Calculated properties

- Fe3Ni5 (Cmmm): PET-OMat-S (machine-learned potential) B0 164 GPa
- NiAlS2(110) surface (I-42d), film thickness 3.7 Å: DFT-PBEsol ionization energy 5.25 eV
- Ca2Rh4InSb3 (C222), antimony-site cadmium (5-fold site), site fraction 1/9: optB88-vdW density of electronic states g(E) within roughly 0.4 eV on either side of the Fermi level 0.586 states/eV per atom
- wolframite-type nickel molybdate, nickel-site aluminum, site fraction 1/4: PBEsol+SOC (remark: not the ground state) cell spin magnetic moment 4.991 Bohr magnetons, largest atomic spin magnetic moment 1.348 Bohr magnetons, maximum absolute site-resolved orbital moment m_orb 0.135 Bohr magnetons
- PdAu4Ag4(100) surface (I4/mmm), film thickness 8.6 Å: DFT-HSE06 E_vac − EF 4.50 eV
- Pt3Cu(10-10) surface (R-3m), film thickness 6.3 Å: PET-MAD-S 1.6 (machine-learned potential) γ_surf 2.00 J m-2
- Sc8C2O (C2/m): v2-sregTM density of electronic states g(E) within roughly 0.4 eV on either side of the Fermi level 1.031 states/eV per atom
- IrPdCoNiSi2 (Pmm2): DFT-r2SCAN calculated electronic band gap 0.00 eV